Calculated properties

According to r2SCAN+rVV10, TaPtTe5 [Cmcm] has a permittivity at 633 nm (ε1) of 4.4 and a permittivity at 633 nm (ε2) of 12.

At the r²SCAN level, layered perovskite rubidium lanthanum tantalate shows a formation energy of -3.21 eV/atom.

At the r2SCAN+U level, Rb4NaPu3O8 [C2/m] shows a net spin moment (with spin-orbit coupling) of 12.56 μB per formula unit.

According to r2SCAN+rVV10 shifted to the HSE06 gap, CeS2Br2 [C2/m] has a calculated onset above band gap of 0.15 eV, an onset of direct absorption at 10 per μm of 2.07 eV and an efficiency of an ideal solar cell 0.5 μm thick by direct absorption of 23.9 %.

At the r²SCAN level, SrAuScSe3 [Pnma] shows an electrons per atom (filled shells, Au 5d) of 9.7, a band centre from the valence band top (filled shells, Au 5d) of -4.20 eV, an electrons per atom (filled shells, Sc 3d) of 1.6, an electrons per atom (filled shells, Se 4p) of 4.9 and a band centre from the valence band top (filled shells, Se 4p) of -2.93 eV.

At the r²SCAN level, La2Pt3Zn6 [P-62m] shows a nearest neighbours (Zn–Zn) of 2.52 Å, a nearest neighbours (Pt–Zn) of 2.56 Å and a nearest neighbours (La–Pt) of 3.13 Å.

According to r²SCAN, Sc2Pt3In2 [C2/m] has a plasma frequency of 3.47 eV, a rms Fermi velocity of 4.41 ×10⁵ m/s, a resistivity times mean free path of 19.1 ×10⁻¹⁶ Ω m², a lowest plasma frequency of 2.22 eV, a highest plasma frequency of 4.16 eV and a resistivity times mean free path along best axis of 13.8 ×10⁻¹⁶ Ω m².

According to r2SCAN+rVV10 shifted to the HSE06 gap, CsPHSe3 [C2/m] has a refractive index at long wavelengths of 2.31, an electronic permittivity of 5.32, a refractive index at 589 nm of 2.47, a birefringence at long wavelengths of 0.164, a birefringence at 589 nm of 0.171 and an onset of direct absorption at 1 per μm of 2.67 eV.

At the r2SCAN+rVV10 level, LaYSe2 [R3m] shows an interband ε2 (3 eV) of 2.7 and an interband ε2 (5 eV) of 7.2.

According to r²SCAN, La6CoPd2Pt [P2_1/c] has a net magnetic moment of 0.00 μB/atom.

At the r2SCAN+rVV10 level, Cs2GeO2 [P-1] shows a formation energy of -1.60 eV/atom.

At the r²SCAN level, beta-magnesium arsenide shows a mean Bader basin volume (Mg) of 6.7 Å³ and a mean Bader basin volume (As) of 42.9 Å³.